Computed values

According to PBE, a neutral Sn-on-S antisite in shandite-type Ni₃Sn₂S₂ (28 atoms per supercell) has a density of states within about 0.4 eV of the Fermi energy of 0.530 states/eV per atom.

According to r2SCAN+rVV10, a Mg dopant on an Ag site (site 3 of 8) in Ag₁₂Sn₃Sb (Pmm2) (8.33% Mg doping) has a density of states within about 0.4 eV of the Fermi energy of 0.242 states/eV per atom.